Computed values

With DFT-LDA, we obtain for C2HfSc2 in Immm, No. 71 an electronic density of states near the Fermi level (within about 0.4 eV) of 0.460 states/eV per atom.

With r²SCAN, we obtain for MgZn3SeTe2S in Pm a theoretical direct band gap of 0.850 eV.

Calculations on LaO6TaZr in P42nm, No. 102 with r²SCAN yield a conduction-band effective mass of 2.22 m0.

With PET-MAD-S 1.6 (machine-learned potential), we obtain for Cu6TaTi2 in P6/mmm, No. 191 (remark: without LO-TO splitting) a highest optical phonon frequency at Γ of 275 cm-1.

With GGA-PBEsol, we obtain for La2SnSe in R-3m a mean atomic volume of 30.7 Å³ per atom.

Calculations on CuK5O4 in C2/m, No. 12 with GGA-PBEsol (remark: doubtful) yield a directionally averaged hole effective mass (harmonic mean) of 3.524 m0.

With GGA-PBEsol, we obtain for IMgSbSe2 in C2/m, No. 12 (uniaxial ε_[100] = +1.6%, ε_⊥ = 0) a theoretical direct band gap of 1.403 eV.

Calculations on ordered Mg0.75Cd0.25O in Cmmm, No. 65 (at p = 15 GPa) with HSE yield a theoretical band gap of 4.31 eV.

With WC, we obtain for rock-salt BaO in Fm-3m (at 0.5 GPa) a theoretical direct band gap of 1.806 eV. Measurements on BaO (NaCl type, Fm-3m) at ambient pressure find a smallest direct gap of 3.98 eV (single crystal, 2 K, direct gap at X point).

Calculations on AgAlCd2Te4 in I-42m, No. 121 (at p = 4.5 GPa) with r²SCAN yield a mean atomic volume of 30.3 Å³ per atom.

Calculations on Cu3Ag in P-6m2 with HISS yield an elastic modulus C13 of 67.09 GPa, an elastic modulus C33 of 184.9 GPa, an elastic modulus C44 of 27.39 GPa, a Voigt-Reuss-Hill Poisson ratio ν_VRH of 0.351, a speed of sound (longitudinal, polycrystalline) of 4.175 km s⁻¹ and a v_t (polycrystal) of 1.999 km s⁻¹.

Calculations on Br5ClCsSbZn in P1, No. 1 with r²SCAN yield a mean high-frequency relative permittivity of 3.361 and a long-wavelength index of refraction (isotropic average) of 1.833.